Formula	Case	Functional	Remark	Result
cleavage of the Ge–Sn bond by aqueous F⁻ in the GeH3-SnH3 cluster model of GeSn	3 additional explicit water molecules, 1 M etchant, direct pathway without adduct formation	PBE0-D3(BJ)/SMD//B3LYP-D4	this method missed its lab check	ΔG(separated reactants → reactant complex) at 25 °C 32.3 kJ mol⁻¹; Gibbs energy of the first transition state relative to the separated reactants (Ge-F forms, Ge-O forms and Ge-Sn breaks, 25 °C) 125.5 kJ/mol; ΔG(INT) relative to isolated reactants (bond cleaved, new group on central atom, T = 25 °C) 107.6 kJ mol⁻¹; G(TS2) − G(separated reactants) for H transfer at 25 °C 146.1 kJ mol⁻¹; ΔG(separated reactants → product complex) at 25 °C 91.4 kJ mol⁻¹
the aqueous cleavage of the Y-O bond of YF2(H2O)-OY(OH)2(H2O) (a cluster model of Y2O3) by HF2⁻	3 further explicit waters, etchant at 1 mol/L, a path on which the metal first binds the new group	ωB97M-V/C-PCM//B3LYP-D4	this method missed its lab check; includes the metal's uptake of water; the metal may hold too few waters; forms with a further bridge, which can be much lower, were left out	ΔG(separated reactants → reactant complex) at 25 °C -135.7 kJ mol⁻¹; Gibbs free energy change at 25 °C from the separated reactants to transition state 1 (Y-F bond-forming step) -125.2 kJ mol⁻¹; ΔG of the first intermediate (bond unbroken, new non-aqua ligand on the metal) vs. separated reactants at 25 °C -200.6 kJ mol⁻¹; Gibbs energy of the Y–F bond-forming transition state (TS2) at 25 °C measured from the reactants at infinite separation -147.0 kJ mol⁻¹; second-intermediate free energy referenced to the free reactants (bond not yet broken, entering group other than water bonded to the metal, 25 °C) -218.0 kJ mol⁻¹; ΔG(separated reactants → product complex) at 25 °C -158.9 kJ mol⁻¹
Si-O bond-breaking step in wet etching of Zr silicate by aqueous HF (cluster model Si(OH)3-OZr(OH)3)	1 M etchant, 3 more waters treated explicitly, associative channel	ωB97M-V/SMD//B3LYP-D4	this method missed its lab check; includes the metal's uptake of water; the metal may hold too few waters; forms with a further bridge, which can be much lower, were left out	ΔG(separated reactants → reactant complex) at 25 °C -55.0 kJ mol⁻¹; ΔG at 25 °C from the separated reactants to the first transition state (Si–F bond formation with hydrogen transfer) 9.8 kJ mol⁻¹; free energy of the adduct intermediate relative to the isolated reactants at 25 °C -33.1 kJ mol⁻¹; ΔG of TS2 vs. separated reactants (Si–O cleavage, 25 °C) -12.0 kJ mol⁻¹; ΔG(separated reactants → product complex) at 25 °C -30.3 kJ mol⁻¹
H3PO4-aided aqueous reaction of water with the SiBN model cluster B(OH)2-NHSiH3 that breaks the B–N bond	1 M etchant, 3 more waters treated explicitly, associative channel	ωB97M-V/SMD//B3LYP-D4	this method missed its lab check	ΔG(separated reactants → reactant complex) at 25 °C 21.7 kJ mol⁻¹; Gibbs free energy change at 25 °C from the separated reactants to transition state 1 (B-O bond-forming step) 60.7 kJ mol⁻¹; free-energy difference at 25 °C (first intermediate, an adduct, minus separated reactants) 26.7 kJ mol⁻¹; G_rel of intermediate 2 (adduct, 25 °C, reference: reactants at infinite separation) 15.3 kJ mol⁻¹; ΔG(separated reactants → B-N cleavage TS3) at 25 °C 27.5 kJ mol⁻¹; ΔG(separated reactants → product complex) at 25 °C -18.8 kJ mol⁻¹
the aqueous cleavage of the Si-Si bond of Si(OH)2F-SiH3 (a cluster model of silicon) by F⁻	3 further explicit waters, etchant at 1 mol/L, associative path	r²SCAN-D4/SMD//B3LYP-D4	this method missed its lab check	ΔG(separated reactants → reactant complex) at 25 °C 4.1 kJ mol⁻¹; Gibbs free energy change at 25 °C from the separated reactants to transition state 1 (Si-F bond-forming step) 14.3 kJ mol⁻¹; free-energy difference at 25 °C (first intermediate, an adduct, minus separated reactants) -3.5 kJ mol⁻¹; G_rel of the second TS (Si–Si bond rupture, 25 °C, zero at the isolated reactants) 47.6 kJ mol⁻¹; Gibbs free energy of the second intermediate (bond cleaved, new group on the central atom) relative to the separated reactants at 25 °C 16.2 kJ mol⁻¹; ΔG(separated reactants → product complex) at 25 °C -109.4 kJ mol⁻¹
the aqueous cleavage of the Si-N bond of Si(NH2)2F-NHSiH3 (a cluster model of silicon nitride) by HF	3 further explicit waters, etchant at 1 mol/L, associative path	LC-ωPBE-D3(BJ)/SMD//B3LYP-D4	this method missed its lab check	ΔG(separated reactants → reactant complex) at 25 °C 17.7 kJ mol⁻¹; Gibbs free energy change at 25 °C from the separated reactants to transition state 1 (Si-F bond-forming step) 24.3 kJ mol⁻¹; free-energy difference at 25 °C (first intermediate, an adduct, minus separated reactants) -48.2 kJ mol⁻¹; Gibbs energy of the Si–O bond-forming transition state (TS2) at 25 °C measured from the reactants at infinite separation 10.6 kJ mol⁻¹; G_rel of intermediate 2 (adduct, 25 °C, reference: reactants at infinite separation) 5.7 kJ mol⁻¹; G_rel of the 3rd TS (3 H transfers, T = 25 °C, separated reactants as reference) 4.2 kJ mol⁻¹
the aqueous cleavage of the Si-Si bond of SiH2(OH)-SiH3 (a cluster model of silicon) by F⁻	3 further explicit waters, etchant at 1 mol/L, associative path	PBE0-D3(BJ)/SMD//B3LYP-D4	this method missed its lab check	ΔG(separated reactants → reactant complex) at 25 °C 18.4 kJ mol⁻¹; Gibbs free energy change at 25 °C from the separated reactants to transition state 1 (Si-F bond-forming step) 51.1 kJ mol⁻¹; free-energy difference at 25 °C (first intermediate, an adduct, minus separated reactants) 35.2 kJ mol⁻¹; G_rel of the second TS (Si–Si bond rupture, 25 °C, zero at the isolated reactants) 52.6 kJ mol⁻¹; Gibbs free energy of the second intermediate (bond cleaved, new group on the central atom) relative to the separated reactants at 25 °C 47.3 kJ mol⁻¹; ΔG(separated reactants → product complex) at 25 °C -52.2 kJ mol⁻¹
the aqueous cleavage of the Al-N bond of Al(OH)2(H2O)-NHAl(OH)2(H2O) (a cluster model of AlN) by HBr	3 further explicit waters, etchant at 1 mol/L, its parts already together, direct path with no adduct	LC-ωPBE-D3(BJ)/SMD//B3LYP-D4	this method missed its lab check; includes the metal's uptake of water; the metal may hold too few waters; forms with a further bridge, which can be much lower, were left out	ΔG(separated reactants → reactant complex) at 25 °C -33.4 kJ mol⁻¹; ΔG‡ relative to separated reactants (Al-Br forming, Al-N breaking, 25 °C) 34.9 kJ mol⁻¹; ΔG(separated reactants → product complex) at 25 °C -55.4 kJ mol⁻¹
hydrolysis of the Si-Si bond in SiH2(OH)-SiH2OH (a cluster model of silicon) in aqueous solution	3 additional explicit water molecules, pure water, associative mechanism	ωB97M-V/C-PCM//B3LYP-D4	this method missed its lab check	ΔG(separated reactants → reactant complex) at 25 °C 7.2 kJ mol⁻¹; free-energy difference at 25 °C (first intermediate, an adduct, minus separated reactants) 95.4 kJ mol⁻¹; G_rel of the second TS (Si–Si bond rupture, 25 °C, zero at the isolated reactants) 109.4 kJ mol⁻¹; Gibbs free energy of the second intermediate (bond cleaved, new group on the central atom) relative to the separated reactants at 25 °C 71.6 kJ mol⁻¹; G_rel of the 3rd TS (3 H transfers, T = 25 °C, separated reactants as reference) 75.5 kJ mol⁻¹; ΔG(separated reactants → product complex) at 25 °C -109.6 kJ mol⁻¹
the aqueous cleavage of the Si-Si bond of SiH(SiH3)2-SiH3 (a cluster model of silicon) by HO2⁻ (keeping its O-O bond)	3 further explicit waters, etchant at 1 mol/L, associative path	ωB97M-V/C-PCM//B3LYP-D4	this method missed its lab check	ΔG(separated reactants → reactant complex) at 25 °C 24.4 kJ mol⁻¹; Gibbs free energy change at 25 °C from the separated reactants to transition state 1 (Si-O bond-forming step) 28.5 kJ mol⁻¹; free energy of the adduct intermediate relative to the isolated reactants at 25 °C 19.4 kJ mol⁻¹; ΔG‡ measured from the separated reactants at 25 °C (TS2: Si–Si scission and H transfer) 78.8 kJ mol⁻¹; ΔG(separated reactants → product complex) at 25 °C -43.6 kJ mol⁻¹
Ge–H bond breaking by F⁻ attack on Ge(SiH3)3-H in water (cluster model for SiGe)	3 additional explicit water molecules, 1 M etchant, direct pathway without adduct formation	r²SCAN-D4/SMD//B3LYP-D4	this method missed its lab check	ΔG(separated reactants → reactant complex) at 25 °C 36.5 kJ mol⁻¹; Gibbs energy of the first transition state relative to the separated reactants (Ge-F forms, Ge-O forms and Ge-H breaks, 25 °C) 179.0 kJ/mol; ΔG(INT) relative to isolated reactants (bond cleaved, new group on central atom, T = 25 °C) 175.0 kJ mol⁻¹; G(TS2) − G(separated reactants) for H transfer at 25 °C 169.9 kJ mol⁻¹; ΔG(separated reactants → product complex) at 25 °C 59.7 kJ mol⁻¹
aqueous cleavage of the Si-O bond of Si(OH)3-OSO2OH (a cluster model of SiO2 in sulfuric acid) by H3PO4	1 M etchant, 3 more waters treated explicitly, associative channel	LC-ωPBE-D3(BJ)/SMD//B3LYP-D4	this method missed its lab check	ΔG(separated reactants → reactant complex) at 25 °C -27.2 kJ mol⁻¹; Gibbs free energy change at 25 °C from the separated reactants to transition state 1 (Si-O bond-forming step) 9.7 kJ mol⁻¹; free energy of the adduct intermediate relative to the isolated reactants at 25 °C 2.2 kJ mol⁻¹; ΔG(separated reactants → product complex) at 25 °C -33.8 kJ mol⁻¹
Ge–H oxidation in Ge(SiH3)F2–H (SiGe model cluster) by HO2⁻(aq)	3 additional explicit water molecules, 1 M etchant, stepwise oxidation	ωB97M-V/C-PCM//B3LYP-D4	this method missed its lab check	ΔG(separated reactants → reactant complex) at 25 °C 1.2 kJ mol⁻¹; free energy of the adduct intermediate relative to the isolated reactants at 25 °C -43.7 kJ mol⁻¹; ΔG(separated reactants → product complex) at 25 °C -442.1 kJ mol⁻¹
the aqueous cleavage of the Si-C bond of Si(OH)3-CH3 (a cluster model of a low-k organosilicate) by NH2O⁻	3 further explicit waters, etchant at 1 mol/L, associative path	PBE0-D3(BJ)/SMD//B3LYP-D4	this method missed its lab check	ΔG(separated reactants → reactant complex) at 25 °C -15.2 kJ mol⁻¹; Gibbs free energy change at 25 °C from the separated reactants to transition state 1 (Si-O bond-forming step) 31.4 kJ mol⁻¹; free energy of the adduct intermediate relative to the isolated reactants at 25 °C 26.1 kJ mol⁻¹; ΔG‡(TS2) with respect to the separated reactants for Si–C scission with H transfer at 25 °C 129.0 kJ mol⁻¹; ΔG(separated reactants → product complex) at 25 °C -85.0 kJ mol⁻¹
In-O bond breaking by HF(aq) in In2O3 modeled as an InF2(H2O)-OIn(OH)2(H2O) cluster	explicit solvation by 3 further H2O, 1 mol dm⁻³ etchant, mechanism in which the metal first coordinates the new ligand	ωB97M-V/SMD//B3LYP-D4	this method missed its lab check; includes the metal's uptake of water; the metal may hold too few waters; forms with a further bridge, which can be much lower, were left out	ΔG(separated reactants → reactant complex) at 25 °C -62.5 kJ mol⁻¹; Gibbs free energy change at 25 °C from the separated reactants to transition state 1 (In-F bond-forming step) -46.6 kJ mol⁻¹; ΔG(INT) relative to isolated reactants (bond unbroken, new metal-bound group other than H₂O, T = 25 °C) -103.8 kJ mol⁻¹; G(TS2) − G(separated reactants) for In–O bond breaking with H transfer at 25 °C -52.7 kJ mol⁻¹; ΔG(separated reactants → product complex) at 25 °C -57.5 kJ mol⁻¹
Ti–N bond scission by HBr(aq) in the Ti(OH)3-NHTi(OH)3 cluster model of an oxidized Ti nitride surface	via initial addition of the incoming ligand to the metal, 1 M etchant as a preformed complex, 3 added explicit waters	ωB97M-V/C-PCM//B3LYP-D4	this method missed its lab check; includes the metal's uptake of water; the metal may hold too few waters; forms with a further bridge, which can be much lower, were left out	ΔG(separated reactants → reactant complex) at 25 °C -61.8 kJ mol⁻¹; ΔG(INT) relative to isolated reactants (bond unbroken, new metal-bound group other than H₂O, T = 25 °C) -51.0 kJ mol⁻¹; ΔG of TS2 vs. separated reactants (Ti–N cleavage, 25 °C) -26.9 kJ mol⁻¹; ΔG(separated reactants → product complex) at 25 °C -81.4 kJ mol⁻¹
aqueous cleavage of the Si-N bond of SiH3-NHSiH3 (a cluster model of hydrogen-rich nitride or polysilazane) by F⁻	1 M etchant, 3 more waters treated explicitly, associative channel	ωB97M-V/SMD//B3LYP-D4	this method missed its lab check	ΔG(separated reactants → reactant complex) at 25 °C 22.8 kJ mol⁻¹; Gibbs free energy change at 25 °C from the separated reactants to transition state 1 (Si-F bond-forming step) 40.2 kJ mol⁻¹; free-energy difference at 25 °C (first intermediate, an adduct, minus separated reactants) 37.4 kJ mol⁻¹; G(TS2) − G(separated reactants) for H transfer at 25 °C 64.9 kJ mol⁻¹; G_rel of intermediate 2 (adduct, 25 °C, reference: reactants at infinite separation) 53.2 kJ mol⁻¹; ΔG(separated reactants → product complex) at 25 °C 11.9 kJ mol⁻¹
Ge-Ge bond cleavage by F⁻ in the germanium cluster model Ge(GeH3)F2-GeH3 in water	1 M etchant, 3 more waters treated explicitly, associative channel	PBE0-D3(BJ)/SMD//B3LYP-D4	this method missed its lab check	ΔG(separated reactants → reactant complex) at 25 °C 33.3 kJ mol⁻¹; free-energy difference at 25 °C (first intermediate, an adduct, minus separated reactants) 20.7 kJ mol⁻¹; Gibbs energy of the Ge–O bond-forming transition state (TS2) at 25 °C measured from the reactants at infinite separation 72.4 kJ mol⁻¹; G_rel of intermediate 2 (adduct, 25 °C, reference: reactants at infinite separation) 68.0 kJ mol⁻¹; Gibbs energy of the third transition state relative to the separated reactants (Ge-Ge breaks, 25 °C) 132.5 kJ/mol; free energy of the third intermediate, with the bond cleaved and a new group attached to the centre, with respect to the isolated reactants at 25 °C 118.1 kJ mol⁻¹
breaking of the Si-C bond by H2O attack on Si(CH3)2(OH)-CH3 (a molecular model of low-k organosilicate) in aqueous media	3 further explicit waters, in pure water, dissociative path	ωB97M-V/C-PCM//B3LYP-D4	this method missed its lab check	ΔG(separated reactants → reactant complex) at 25 °C 15.4 kJ mol⁻¹; Gibbs energy of the first transition state relative to the separated reactants (Si-C breaks and 3 H transfers, 25 °C) 213.1 kJ/mol; Gibbs free energy of the intermediate (bond cleaved, nothing in its place) relative to the separated reactants at 25 °C 121.4 kJ mol⁻¹; ΔG(separated reactants → product complex) at 25 °C -85.1 kJ mol⁻¹
the aqueous cleavage of the Si-O bond of Si(OH)-O at a corner of the cage Si4O6, whose other corners bear H (a cluster model of SiO2) by HF with H3O⁺	3 further explicit waters, etchant at 1 mol/L, its parts already together, associative path	LC-ωPBE-D3(BJ)/SMD//B3LYP-D4	this method missed its lab check	ΔG(separated reactants → reactant complex) at 25 °C 35.2 kJ mol⁻¹; ΔG at 25 °C from the separated reactants to the first transition state (Si–F bond formation with hydrogen transfer) 50.4 kJ mol⁻¹; free energy of the adduct intermediate relative to the isolated reactants at 25 °C 45.2 kJ mol⁻¹; G(TS2) − G(separated reactants) for Si–O bond breaking with H transfer at 25 °C 44.4 kJ mol⁻¹; ΔG(separated reactants → product complex) at 25 °C -52.2 kJ mol⁻¹
hydrolytic cleavage of the Ge-Ge bond of GeH(GeH3)2-GeH3 in liquid water (cluster model for Ge)	pure water, 3 explicit water molecules added, direct reaction, no adduct formed	LC-ωPBE-D3(BJ)/SMD//B3LYP-D4	this method missed its lab check	ΔG(separated reactants → reactant complex) at 25 °C 16.1 kJ mol⁻¹; Gibbs energy of the first intermediate relative to the separated reactants (with the bond broken and a new group on the center, 25 °C) 176.7 kJ/mol; Gibbs free energy of the second intermediate (bond cleaved, new group on the central atom) relative to the separated reactants at 25 °C 170.7 kJ mol⁻¹; ΔG(separated reactants → product complex) at 25 °C 42.7 kJ mol⁻¹
reaction in which H2O2 in water oxidizes the gallium–antimony bond of the GaSb model cluster GaCl2(H2O)-SbH2	3 additional explicit water molecules, 1 M etchant, stepwise oxidation	LC-ωPBE-D3(BJ)/SMD//B3LYP-D4	this method missed its lab check; includes the metal's uptake of water; the metal may hold too few waters	ΔG(separated reactants → reactant complex) at 25 °C 6.1 kJ mol⁻¹; Gibbs energy of the first transition state relative to the separated reactants (Sb-O forms, O-O breaks and 4 H transfers, 25 °C) 125.0 kJ/mol; Gibbs energy of the intermediate relative to the separated reactants (with the bond whole and no new group other than water on the metal after the oxidant has split, 25 °C) -277.9 kJ/mol; Gibbs energy of the second transition state relative to the separated reactants (Ga-O forms and Ga-Sb breaks, 25 °C) -265.8 kJ/mol; ΔG(separated reactants → product complex) at 25 °C -346.0 kJ mol⁻¹
Si–Si bond breaking by HF attack on Si(SiH3)3-SiH3 in water (cluster model for Si)	1 M etchant, 3 more waters treated explicitly, associative channel	ωB97M-V/SMD//B3LYP-D4	this method missed its lab check	ΔG(separated reactants → reactant complex) at 25 °C 31.9 kJ mol⁻¹; Gibbs free energy change at 25 °C from the separated reactants to transition state 1 (Si-F bond-forming step) 127.8 kJ mol⁻¹; free energy of the adduct intermediate relative to the isolated reactants at 25 °C 105.8 kJ mol⁻¹; Gibbs free energy of TS2 (Si–Si cleavage with 2 H transfers) relative to the separated reactants at 25 °C 142.1 kJ mol⁻¹; ΔG(separated reactants → product complex) at 25 °C -27.5 kJ mol⁻¹
reaction Si(OH)3-SiH3 + F⁻ (Si-Si cleavage, aqueous, Si cluster model)	1 further explicit water, etchant at 1 mol/L, associative path	PBE0-D3(BJ)/SMD//B3LYP-D4	this method missed its lab check; with so few waters the separated reactants lie too high, so the etchant seems too reactive	ΔG(separated reactants → reactant complex) at 25 °C -19.0 kJ mol⁻¹; Gibbs free energy change at 25 °C from the separated reactants to transition state 1 (Si-F bond-forming step) 8.7 kJ mol⁻¹; free energy of the adduct intermediate relative to the isolated reactants at 25 °C -7.3 kJ mol⁻¹; ΔG‡ measured from the separated reactants at 25 °C (TS2: Si–Si scission and H transfer) 2.3 kJ mol⁻¹; ΔG(separated reactants → product complex) at 25 °C -91.7 kJ mol⁻¹
aqueous cleavage of the Si-O bond of Si(OH)2(O⁻)-OSiH3 (a cluster model of SiO2 in an alkali) by water (helped by H3PO4)	1 M etchant, 3 more waters treated explicitly, associative channel	PBE0-D3(BJ)/SMD//B3LYP-D4	this method missed its lab check	ΔG(separated reactants → reactant complex) at 25 °C -61.9 kJ mol⁻¹; Gibbs free energy change at 25 °C from the separated reactants to transition state 1 (Si-O bond-forming step) -7.5 kJ mol⁻¹; free-energy difference at 25 °C (first intermediate, an adduct, minus separated reactants) -15.4 kJ mol⁻¹; G_rel of intermediate 2 (adduct, 25 °C, reference: reactants at infinite separation) -8.0 kJ mol⁻¹; free energy of adduct intermediate IM3 with respect to the isolated reactants at 25 °C -0.5 kJ mol⁻¹; Gibbs free energy of the fourth transition state (Si-O bond cleavage) relative to the separated reactants at 25 °C 3.7 kJ mol⁻¹
hydrolysis of the Si-Si bond in Si(SiH3)2(OH)-SiH3 (a cluster model of silicon) in aqueous solution	6 additional explicit water molecules, pure water, associative mechanism	r²SCAN-D4/SMD//B3LYP-D4	this method missed its lab check	ΔG(separated reactants → reactant complex) at 25 °C 7.2 kJ mol⁻¹; ΔG‡(TS1) relative to separated reactants (Si–O formation + 2 H transfers, 25 °C) 80.0 kJ mol⁻¹; free-energy difference at 25 °C (first intermediate, an adduct, minus separated reactants) 74.5 kJ mol⁻¹; ΔG‡ measured from the separated reactants at 25 °C (TS2: Si–Si scission and H transfer) 84.4 kJ mol⁻¹; Gibbs free energy of the second intermediate (bond cleaved, new group on the central atom) relative to the separated reactants at 25 °C 71.7 kJ mol⁻¹; ΔG(separated reactants → product complex) at 25 °C -69.1 kJ mol⁻¹
aqueous cleavage of the Si-H bond of Si(SiH3)(PH2)(OH)-H (a cluster model of silicon with phosphorus) by HF	1 M etchant, 3 more waters treated explicitly, associative channel	LC-ωPBE-D3(BJ)/SMD//B3LYP-D4	this method missed its lab check	ΔG(separated reactants → reactant complex) at 25 °C 23.7 kJ mol⁻¹; free energy of the adduct intermediate relative to the isolated reactants at 25 °C 57.2 kJ mol⁻¹; relative Gibbs energy of TS2 (Si-H cleavage and H transfer, 25 °C, separated reactants = 0) 68.3 kJ mol⁻¹; ΔG(separated reactants → product complex) at 25 °C -70.2 kJ mol⁻¹
the aqueous cleavage of the Si-N bond of Si(NHSiH3)(OSiH3)(OH)-NHSiH3 (a cluster model of silicon oxynitride) by HF with H3O⁺	3 further explicit waters, etchant at 1 mol/L, its parts already together, associative path	LC-ωPBE-D3(BJ)/SMD//B3LYP-D4	this method missed its lab check	ΔG(separated reactants → reactant complex) at 25 °C 15.4 kJ mol⁻¹; ΔG at 25 °C from the separated reactants to the first transition state (Si–F bond formation with hydrogen transfer) 32.6 kJ mol⁻¹; free-energy difference at 25 °C (first intermediate, an adduct, minus separated reactants) -6.2 kJ mol⁻¹; G_rel of intermediate 2 (adduct, 25 °C, reference: reactants at infinite separation) -6.9 kJ mol⁻¹; G(TS2) − G(separated reactants) for H transfer at 25 °C -7.6 kJ mol⁻¹; free energy of adduct intermediate IM3 with respect to the isolated reactants at 25 °C -29.6 kJ mol⁻¹
aqueous cleavage of the Si-N bond of Si(NH2)2F-NHSiH3 (a cluster model of silicon nitride) by H2O2 (keeping its O-O bond)	1 M etchant, 3 more waters treated explicitly, associative channel	ωB97M-V/C-PCM//B3LYP-D4	this method missed its lab check	ΔG(separated reactants → reactant complex) at 25 °C 22.6 kJ mol⁻¹; Gibbs free energy change at 25 °C from the separated reactants to transition state 1 (Si-O bond-forming step) 49.6 kJ mol⁻¹; free-energy difference at 25 °C (first intermediate, an adduct, minus separated reactants) 35.6 kJ mol⁻¹; G_rel of intermediate 2 (adduct, 25 °C, reference: reactants at infinite separation) 64.3 kJ mol⁻¹; free energy of adduct intermediate IM3 with respect to the isolated reactants at 25 °C -14.0 kJ mol⁻¹; ΔG_IM4 relative to the sum of the isolated reactants (adduct, T = 25 °C) 11.5 kJ mol⁻¹
the aqueous oxidation of the Si-H bond of Si(GeH3)2(SiH3)-H (a cluster model of SiGe) by H2O2	3 further explicit waters, etchant at 1 mol/L, multistep oxidation	LC-ωPBE-D3(BJ)/SMD//B3LYP-D4	this method missed its lab check	ΔG(separated reactants → reactant complex) at 25 °C 29.0 kJ mol⁻¹; free energy of the adduct intermediate relative to the isolated reactants at 25 °C 113.6 kJ mol⁻¹; ΔG‡ of TS2 measured from the separated reactants at 25 °C (H–O formation with Si–H and O–O scission) 165.0 kJ mol⁻¹; ΔG(separated reactants → product complex) at 25 °C -385.3 kJ mol⁻¹
the aqueous cleavage of the Si-O bond of Si(CH3)3-OCH2CH3 by water	3 further explicit waters, in pure water, direct path with no adduct	LC-ωPBE-D3(BJ)/SMD//B3LYP-D4	this method missed its lab check	ΔG(separated reactants → reactant complex) at 25 °C 20.4 kJ mol⁻¹; ΔGTS vs. isolated reactants (Si–O formation + Si–O scission + 4 H transfers, T = 25 °C) 144.9 kJ mol⁻¹; ΔG(separated reactants → product complex) at 25 °C 13.2 kJ mol⁻¹
neutral In–N bond hydrolysis in In(OH)2(H2O)–NH2 (InN cluster model) in water	hydrolysis in pure water, 3 additional explicit water molecules	PBE0-D3(BJ)/SMD//B3LYP-D4	this method missed its lab check; includes the metal's uptake of water; the metal may hold too few waters	ΔG(separated reactants → reactant complex) at 25 °C -2.1 kJ mol⁻¹; ΔGTS relative to the free reactants for In–N bond scission at 25 °C 35.4 kJ mol⁻¹; ΔG(separated reactants → product complex) at 25 °C 8.4 kJ mol⁻¹